First-principles data

1. AlN, C(N)–Ca(Al) pair, charge -1, spin 1/2, about C3v symmetry, nucleus: Al with 3 N at 1.89 to 1.90 Å and 1 C at 1.92 Å, 1.92 Å from the atom with the most spin, mean of 3 alike: HSE06 e²qQ/h of ²⁷Al -6.02 MHz, quadrupolar asymmetry parameter ηQ 0.42, Voronoi atomic spin population ρ 0.008 electrons, s-projected spin magnetization within the atom's PAW sphere -0.004 electrons, integrated p spin density inside the atomic PAW sphere -0.004 electrons, d-projected spin magnetization within the atom's PAW sphere 0.006 electrons
2. α-Al₂O₃, C(Al)–Hf(Al) pair, charge +1, spin 1/2, about C3 symmetry, nucleus: Al with 6 O at 1.77 to 2.21 Å, 3.0 Å from the atom with the most spin, mean of 3 alike: r2SCAN on HSE06 geometries (remark: this charge is never the stable one; the sign means little, as η is near 1) e²qQ/h of ²⁷Al -6.89 MHz